According to r2SCAN+SOC, a monoclinic Y6As5Bi(010) slab (space group C2/m) (18.6 Å film) has a computed Eg of 0.00 eV. According to DFT (PBEsol), HfZrV4 (space group F-43m) has an electronic density of states near the Fermi level (within about 0.4 eV) of 1.808 states/eV per atom. At the hybrid DFT (HSE06) level, a neutral missing W atom (V(W)) (next to 4 Ta and 4 W) in cubic TiTaW2 (space group F-43m) (32-atom cell) shows an electronic density of states near the Fermi level (within about 0.4 eV) of 0.753 states/eV per atom. According to DFT (PBEsol), a neutral native Zn interstitial (Zn(i)) in monoclinic ZnIn5Te8 (space group C2) (28-atom cell, from the pure elements) (remark: doubtful: a reported test of magnetic order or of stability may not show what is said of it) has an energy of formation of 0.52 eV. At the SevenNet-0 (machine-learned potential) level, the (11-20) surface of CaNiSi2 (space group P63/mmc) (7.7 Å film) shows an E_surf of 0.80 J m⁻². According to vdW-DF-C09, a Ge substitutional on I (Ge(I)) (site 2 of 4) in triclinic NaAuI4O12 (space group P1) (1 in 8) has a total spin magnetic moment of the cell of 1 Bohr magnetons and a maximum spin magnetic moment on a single atom of 0.258 Bohr magnetons. According to DFT (r2SCAN), a neutral missing Au atom (V(Au)) (site 1 of 7) in orthorhombic Au13Ag3 (space group Amm2) (32-atom cell) has an electronic density of states near the Fermi level (within about 0.4 eV) of 0.257 states/eV per atom. At the DFT (r2SCAN) level, a rhombohedral Hf2ZrN2(11-20) slab (space group R3m) (6.4 Å film) shows a vacuum work function of 3.51 eV. According to PET-MAD-S 1.6 (machine-learned potential), Ga substituting for Sn (next to 4 Hf, 4 Nb and 1 Zr) in HfZrNb2Sn2 (space group I4mm) (1 in 10) has a substitution energy E_sub of -0.33 eV. At the HSE03 level, an orthorhombic CoPt5(010) slab (space group Cmmm) (11.6 Å film) shows a computed Eg of 0.00 eV. According to hybrid DFT (HSE06), a (001)-oriented film of ZrGa2Al3 (about 12 Å thick (on the ordered crystal's own axes), with Zn for the outermost Al) has a computed Eg of 0.00 eV. At the DFT (r2SCAN) level, a hexagonal TiPt2Ga(10-10) slab (space group P63/mmc) (3.6 Å film) shows an E_surf of 2.32 J m⁻².